DFT results

We ran RPBE//rev-vdW-DF2 on the reaction Ir(MeCp)(chd)* → Ir(MeCp)* + chd* on Ir(211) precovered with 7.7 NH per nm² (1.82 nm² cell, chd: 1,3-cyclohexadiene) (remark: an adsorbate's ring lies on the surface, and has nearly left its metal; the barrier may be far too high, as the path may not begin at the reactant's lowest pose; a lower path may have been missed; DFT didn't follow the whole path; the reactant is unbound in this method, so this means little) and found that its activation energy (Ea) relative to the adsorbed reactant state is 1.86 eV.

When the band of the Si-O stretch of OH bonded to Hf and Si (one mode per cell) at the reacting site before the step O-HfI3* + NH3 → O-HfI2(NH2)* + HI (earlier: HfI4 binds at O-H and loses I as HI) on low-cristobalite SiO₂(101) (single-silanol coverage: 4.9 nm⁻²) (cell area 1.6 nm²) is calculated with rev-vdW-DF2 (remark: such values missed their lab check in r2SCAN+rVV10; less sure, as it couples to atoms that were held), the harmonic wavenumber is 789 cm-1.

We ran r²SCAN-D4//ωB97X-D3(BJ) on the gas-phase protolysis Mo(N(CH3)2)4 + (CH3)3CNH2 → Mo((CH3)3CNH)(N(CH3)2)3 + HN(CH3)2 (remark: the same calculation in ωB97M-V missed its lab check on activation energies; part of the path wasn't followed, so the barrier may be higher) and found that its activation enthalpy ΔH‡ at 298 K for the singlet pathway from isolated reactants is 73.8 kJ/mol.

We ran r²SCAN+rVV10//rev-vdW-DF2 on Mo(PhMe)2 adsorbed on Mo(110) precovered with 9.1 NH per nm² (1.75 nm² cell) (remark: the same calculation in rev-vdW-DF2 missed its lab check on clean surfaces; the layer has a lower arrangement that the search missed) and found that its ΔE_ads (negative for stable adsorption) is -1.19 eV and its E_ads − E_ads(clean surface), positive if weaker is 1.15 eV.

We ran DFT-r2SCAN on an O atom (bonded to 2 Ga and 1 Zn; 2.87 Å from the defect) at interstitial H (charge -1; as a hydroxyl; nearest metals Ga at 2.3 Å, Ga at 2.4 Å, Ga at 2.4 Å, Zn at 2.7 Å and Ga at 3.1 Å) in amorphous Ga-Zn oxide (Ga:Zn = 5:1) (remark: such values missed their lab check; a learned potential made the glass; metals trap two of the electrons; includes a lasting rearrangement of the glass) and found that its oxygen-17 quadrupolar coupling C_Q is 5.48 MHz and its EFG asymmetry parameter η is 0.42.

We ran r²SCAN+rVV10 on HBr on an initially clean (100) surface of TiC (adsorbed without dissociation, 0.82/nm²) (remark: at best metastable, as a reacted form is lower in r2SCAN+rVV10) and found that its sum of the net atomic Bader charges over the adsorbate is 0.00 e and its Δφ upon adsorption is -0.23 eV.

When vacancy-assisted Sc migration in Hf (P6₃/mmc) (Hf-site substitutional–vacancy pair, vacancy also on the Hf site) is calculated with optB86b-vdW on r²SCAN geometries (remark: the same calculation in r2SCAN missed its lab check on differences between solutes), the activation energy for diffusion including vacancy formation, thermal equilibrium vacancies is 3.28 eV and the activation energy of diffusion at a fixed vacancy concentration is 0.96 eV.

We ran HSE06 ΔSCF on r²SCAN+rVV10 geometries on a C atom (bonded to H, O and 2 C) of intact adsorbed AlMe2(OiPr) on bare (101) surface of anatase TiO₂ (θ = 0.86 nm⁻²) (remark: its lab check passed, but had no case like this) and found that its C 1s BE (vs. E_vac of the adsorbate-free surface, one-point calibration to experiment) is 291.63 eV.

We ran transition-state theory with Eckart tunneling on PW6B95-D3(BJ)//ωB97X-D3(BJ) on the protonolysis reaction SiHCl₂I(g) + HI(g) → SiCl₂I₂(g) + H₂(g) (remark: the same calculation in ωB97M-V missed its lab check on rates) and found that its log₁₀ of the second-order rate constant (cm³ molecule⁻¹ s⁻¹) in the infinite-pressure limit at 100 °C is -37.1, its log₁₀ of the second-order rate constant (cm³ molecule⁻¹ s⁻¹) in the infinite-pressure limit at 200 °C is -32.2, its log₁₀ of the second-order rate constant (cm³ molecule⁻¹ s⁻¹) in the infinite-pressure limit at 300 °C is -28.9 and its log₁₀ of the second-order rate constant (cm³ molecule⁻¹ s⁻¹) in the infinite-pressure limit at 400 °C is -26.5.

We ran LDA on r²SCAN+rVV10 geometries on a shorted capacitor of polar (Pca21) Hf0.5Zr0.5O2 (111) between Rh(111) electrodes (6 cation planes thick, ordered alloy, fcc Rh strained to fit the film, abrupt single-domain model, polarization counted from cubic fluorite, with 1/2 O added and 1/2 H added for each outermost cation at its top interface, polarized away from the top interface) (remark: the same calculation in HSE06 missed its lab check) and found that its electron injection barrier at the electrode from which the polarization points away is 1.96 eV, its n-type Schottky barrier with polarisation pointing towards the interface is 1.88 eV, its hole Schottky barrier height with polarization pointing away from the interface is 2.03 eV and its φBp at the interface where P points from the film into the electrode is 2.11 eV.

We ran LAK on r²SCAN geometries on an In atom (bonded to 5 O; 2.55 Å from the defect) at interstitial H (charge -1; as a hydroxyl; nearest metals Zn at 2.4 Å, In at 2.6 Å, Ga at 2.6 Å, Ga at 2.6 Å and Zn at 2.7 Å) in amorphous In-Ga-Zn-O (In:Ga:Zn = 1:3:6) (remark: such values missed their lab check, which had only other elements; a learned potential made the glass; metals trap two of the electrons, and in HSE06 such forms are almost never as stable as charge +1) and found that its indium-115 quadrupolar coupling C_Q is 147 MHz.

When the reaction dmbd* → CH3C(CH)C(CH2)CH3* + H* on Al/Ru-terminated RuAl(110) (dmbd: 2,3-dimethylbutadiene) is calculated with harmonic transition-state theory on optB88-vdW//rev-vdW-DF2 (remark: the same calculation in rev-vdW-DF2 missed its lab check on barriers), the log10 of the rate constant of the forward reaction in s⁻¹ at 200 °C is 8.3, the log10 of the rate constant of the forward reaction in s⁻¹ at 300 °C is 9.1, the log10 of the rate constant of the forward reaction in s⁻¹ at 400 °C is 9.7, the 300 °C reverse rate constant per site at unit coverages, log10(k/s⁻¹) is 8.4 and the log10 of the reactive sticking coefficient at 300 °C is 0.0.

We ran PBEsol on HSE06 geometries on Bi on Sn's site in rutile SnO2 (P42/mnm) (charge 0, spin 1/2, about D2h symmetry, nucleus: Sn with 6 O at 2.06 to 2.07 Å, 4.75 Å from the atom with the most spin, mean of 4 alike) and found that its Voronoi atomic spin population ρ is 0.001 electrons.

We ran HSE06 on r²SCAN+rVV10 geometries on rock-salt AlN co-doped with 4.17 at.% In and 4.17 at.% Y (cation basis) (zero stress, one Al₄₄In₂Y₂N₄₈ special quasirandom structure (SQS)) (remark: the same calculation in r2SCAN+rVV10 missed its lab check) and found that its relative energy with respect to the wurtzite phase is 361.3 meV per formula unit.

We ran DFT-r2SCAN on an extra Mo atom in amorphous Na2Si2O5 (Fermi level at mid-gap) (remark: not checked against measurements; a learned potential made the glass; a higher charge may be more stable) and found that its charge state with the lowest formation energy is 2 e.

We ran DFT-r2SCAN on an In-vacancy defect close to the Al₂O₃-on-In₀.₅Ga₀.₅As(001) interface (In₀.₅Ga₀.₅As termination: As) (in In₀.₅Ga₀.₅As, 8.4 Å off interface 2, lower face (001) of In₀.₅Ga₀.₅As terminated by As against Al₂O₃, bonded to 4 As) (remark: one site in one model; the defect moves or rebonds away from this site; a broken-symmetry spin state; the same calculation in HSE06 missed its lab check) and found that its effective correlation energy U_eff at charge state -1 is 0.31 eV.